With harmonic transition-state theory on rev-vdW-DF2, we obtain for CHNC(CH3)NC* → CNC(CH3)NC* + H* on Ru(10-15) (remark: this method missed its lab check on barriers) a base-10 logarithm of the forward reaction rate constant in s⁻¹ at 200 °C of 9.9, a base-10 logarithm of the forward reaction rate constant in s⁻¹ at 300 °C of 10.7, a base-10 logarithm of the forward reaction rate constant in s⁻¹ at 400 °C of 11.2 and a common logarithm of the rate constant of the back reaction in s⁻¹ per site, at 300 °C and unit coverages of 4.9.
Calculations on an O atom (bonded to 3 In and 1 Zn; 3.02 Å from the defect) at an O vacancy (charge +2; the missing O was bonded to 3 In and 1 Zn; nearest metals Zn at 1.9 Å, In at 2.1 Å, In at 2.4 Å, In at 2.9 Å and In at 3.3 Å) in amorphous In-Zn oxide (In:Zn = 2:1) with HSE06 on r2SCAN geometries (remark: such values missed their lab check; a learned potential made the glass; includes a lasting rearrangement of the glass; the sign means little, as η is near 1) yield a ¹⁷O quadrupole coupling constant (C_Q) of 3.25 MHz.
With DD-PBE0, we obtain for an O vacancy in amorphous In-Ga-Zn oxide (In:Ga:Zn = 10:1:1) (177-atom sample no. 3, Fermi level at the conduction band minimum, against ½O2) (remark: a learned potential made the glass; not checked against measurements; corrected for the glass's own relaxation) a formation energy of the energetically most favourable site, charge +2 of 1.37 eV.
With r2SCAN+rVV10, we obtain for a 6-atom Pd cluster on Co(0001) (lowest form found, unreacted with the surface) (remark: this method missed its lab check; a larger cell may hold a lower, longer shape) an Eb = [n E_adatom/slab − E_cluster/slab − (n − 1) E_slab]/n of 0.47 eV, a ΔE for detaching one adatom to infinite separation on the surface of 1.06 eV, an average binding energy per atom of the supported cluster, free-atom reference (positive = bound) of 4.36 eV, a dissociation energy into adsorbed 4-atom and 2-atom clusters of 1.37 eV and a dissociation energy into adsorbed 3-atom and 3-atom clusters of 1.20 eV.
With ωB97M-V//ωB97X-D3(BJ), we obtain for the gas-phase reaction NbBr5 + N2H4 → Nb(NH2NH)Br4 + HBr (remark: this method missed its lab check on activation energies) a 298 K enthalpy of the transition structure for elementary step 1 of 2 on the singlet PES relative to infinitely separated reactants of -40.9 kJ/mol.
With r²SCAN, we obtain for vacancy-assisted ruthenium migration in Ti5Si3 in P63/mcm (Ti-site species + V_Ti pair, chemical-potential range cut off by elemental precipitation or spontaneous vacancies, stability against other compounds not imposed) (remark: this method missed its lab check; diffusion in real samples may be far faster) an activation energy of diffusion with equilibrium vacancies, Ti-rich of 5.80 eV and an activation energy of diffusion with equilibrium vacancies, Si-rich of 4.50 eV.
Calculations on a substrate-free ZrO2 film 6 cation layers thick, cut parallel to the (010) plane of the monoclinic P21/c crystal (bare surfaces) with HSE06 on r2SCAN+rVV10 geometries (remark: not checked against measurements) yield a specific surface energy (mean of both faces) of 1.3 J m⁻², an energy with respect to the bulk monoclinic (P21/c) phase of 361.4 meV per cation and a vacuum-level difference ΔE_vac between the two sides (absolute value) of 0.00 eV.
Calculations on antipolar orthorhombic (Pbca) HfO2 with Al on 12.5% of the cation sites and compensating vacancies on 3.12% of the O sites, with the dopants filling adjacent cation planes in turn, normal to the polar phase's b axis (fully relaxed Hf28Al4O62 supercell) with HSE06 on r2SCAN+rVV10 geometries (remark: not checked against measurements) yield an energy above the polar orthorhombic phase (Pca2_1) of 15.5 meV per formula unit.
Calculations on one Ti atom on a free-standing trigonal-prismatic (1H) TaS2 monolayer lacking one S atom in the upper face and the S atom directly beneath it with r2SCAN+rVV10 on rev-vdW-DF2 geometries (remark: this method missed its lab check; noisy, as this method makes the sheet falsely magnetic) yield an E_sheet + E_free atom − E_sheet+atom at the most stable site of 5.64 eV, an ETS − E_free atom for penetration through the sheet of -2.60 eV, an energy of the most strongly bound site measured from the adatom state on the pristine sheet of 0.15 eV and a saddle-point energy for permeation through the sheet, relative to an adatom on the pristine sheet of 3.18 eV.
With r2SCAN+rVV10, we obtain for (Al + Ta)-doped rutile TiO2 (8-f.u. cell, Ti sites substituted with 1 Al and 1 Ta) (lowest-energy arrangement considered, -2% biaxial epitaxial strain, (110) film, space group Cm, No. 8) (remark: not checked against measurements; for one orientation of the dopants) a maximum O displacement from the ideal position of 0.07 Å.
Calculations on rutile TiO2 with 1 Ca for Ti and 1 O vacancy in 8 formula units (lowest arrangement found, stress-free, space group Cm, the ideal rutile cell's axes a ≤ b) with r2SCAN+rVV10 (remark: this method missed its lab check; undoped rutile TiO2 comes out much too soft) yield a soft TO mode frequency for E ∥ a of 226 cm-1, a polar soft-mode frequency ωSM along b of 226 cm-1, a soft-mode frequency (E ∥ c) of 246 cm-1, a relative weight of the soft mode in the phonon part of the permittivity (E ∥ a) of 0.10, a soft-mode share of the b-axis lattice permittivity of 0.10 and a relative contribution of the soft mode to the lattice dielectric constant along c of 0.18.
Calculations on adsorbed SiF on the (110) surface of tungsten (surface cell area 1.14 nm²) with rev-vdW-DF2 (remark: the program warned about an electronic state) yield a mean formation energy per adsorbate at 13.2 per nm², referenced to HF(g), SiH4(g) and H2(g) of -2.13 eV.
With HSE06-D3(BJ) on r2SCAN+rVV10 geometries, we obtain for a bilayer of α-In2Se3-type Ga2S3 (fourfold side down) sliding from AbBcA BaAcB to AbBcA CbBaC stacking (stacking sequence read from the bottom up, capital letters denote anions) (remark: not checked against measurements) a change in the vacuum-to-vacuum electric potential difference, top minus bottom of -16.6 mV and a 2D switchable OOP polarization (half the absolute change in dipole moment per area) of 0.074 pC/m.
With GGA-PBEsol, we obtain for the band of the O-H stretch of OH bonded to Hf (one mode per cell) at the reacting site before the step O-H* + SiMe2(NMe2)2 → O-SiMe2(NMe2)* + HNMe2 on hydroxylated m-HfO2(-111) with 2.3 terminal and 2.3 bridging OH groups per nm² (cell area 1.3 nm²) (remark: not checked against measurements; rough, from few k-points) a total in-plane IR intensity per cell (both components added) of 9.7 km/mol.
With ωB97X-D3(BJ), we obtain for gaseous Ir(MeCp)2⁻ (singlet, anion of: bis(methylcyclopentadienyl)iridium) a distance from the Ir centre to the nearest ligand C atom of 1.996 Å, a longest Ir–C distance from the central atom to a ligand of 2.989 Å and a MeCp-Ir-MeCp angle of 165 degrees.
With r²SCAN, we obtain for TiN in Fm-3m (relaxed [100] tensile loading at a fixed hydrostatic pressure of 4 GPa, with the pressurized crystal as the stress and strain reference) a strain enthalpy at 1% tensile strain of 1.8 meV atom⁻¹, a strain enthalpy at 2.5% tensile strain of 10.3 meV atom⁻¹, a strain enthalpy at 5% tensile strain of 37.0 meV atom⁻¹ and a strain enthalpy at 7.5% tensile strain of 75.5 meV atom⁻¹.
Calculations on V at the coincidence interface of Cu(111) with β-Si3N4(0001) (substituting on the most compressed Cu site, one solute atom per 0.50 nm², matched at 9:1 surface cells, rotated by 0°, Si3N4 strained by -0.3% and -0.3%) with r²SCAN (remark: not checked against measurements; an idealized interface, with no sites tried inside the Si3N4) yield an energy change on moving the solute from a substitutional site in bulk Cu to the segregation site of 0.08 eV.
With ωB97M-V//ωB97X-D3(BJ), we obtain for the gas-phase dissociation GeHI3⁺ (rearranged) → GeI3⁺ + H (remark: not checked against measurements) a fragmentation energy at 0 K of 1.42 eV.
With r2SCAN+rVV10, we obtain for polar orthorhombic (Pca21) ZrO2 with N on 3.12% of the anion sites and H on 3.12% of the anion sites (fully relaxed Zr32O60N2H2 supercell) an effective CN of Zr of 6.8, an average bond length of Zr of 2.147 Å, an effective CN of O of 3.4, an average bond length of O of 2.145 Å, an effective CN of N of 4.0 and an average bond length of N of 2.136 Å.
With HSE06-D3(BJ)//r2SCAN+rVV10 with a CCSD(T) cluster correction, we obtain for the etch step (*O)3SiF + H2O(g) + H2O(g) → (*O)2SiF(OH) + *OH + H2O(g) (H2O breaking the Si-O back bond, with a second H2O as the proton's relay) on amorphous SiO2 slab terminated with OH at an areal density of 4.1 nm⁻² (Si site, starting coordination 1 F (1.58 Å) + 3 O (1.60, 1.61, 1.63 Å), rupture of the 1.61 Å bond, lateral cell area 1.45 nm²) (remark: r2SCAN+rVV10 missed its lab check on barriers; a higher saddle may lie on the way; one patch of a glass that a learned potential made; one site of one small amorphous model; other bonds change too; the reference surface relaxed to a lower form; the surface is metastable, as it has a lower form) an energy barrier from the adsorbed reactants to the transition state of 1.10 eV, an E(TS) − E(separated reactants) of -0.01 eV and a reverse activation barrier with respect to the adsorbed final state of 1.72 eV.
Calculations on an interstitial O2 molecule in amorphous In2O3 (mean over sites beside voids, Fermi level at the conduction band minimum, against O2 gas) with HSE06 (remark: a learned potential made the glass; not checked against measurements, and a related check on crystals missed; without dispersion) yield an E_form, charge state 0 of 1.22 eV, an E_form, charge state -1 of 0.86 eV and an E_form, charge state -2 of 0.76 eV.
With RPBE on r2SCAN geometries, we obtain for vacancy-assisted platinum migration in ZrN in Fm-3m (N-site species + V_N pair, chemical-potential range cut off by elemental precipitation or spontaneous vacancies, stability against other compounds not imposed) (remark: the same calculation in r2SCAN missed its lab check; diffusion in real samples may be far faster) an activation energy of diffusion with equilibrium vacancies, Zr-rich of 3.12 eV and an activation energy of diffusion with equilibrium vacancies, N-rich of 5.09 eV.
With CCSD(T)//ωB97X-D3(BJ), we obtain for the gas-phase ion-pair formation e⁻ + P(NMe2) → P⁻ + NMe2⁺ + e⁻ (remark: not checked against measurements; spin-contaminated; a ground state's spin is unsure; the ion is taken intact, though it has a lower isomer) a 0 K thermochemical limit for the reaction of 11.03 eV.
Calculations on 1,3-dimethylimidazol-2-ylidene adsorbed on Si0.5Ge0.5(100)-(2×1), with one H on each dimer atom (molecularly adsorbed at 0.82 per nm²) with RPBE-D3//r2SCAN+rVV10 (remark: not checked against measurements; one random arrangement of the alloy; at best metastable, as a reacted form is lower in r2SCAN+rVV10; a bond of the surface opens) yield an Ead (negative values indicate attraction to the surface) of -0.68 eV.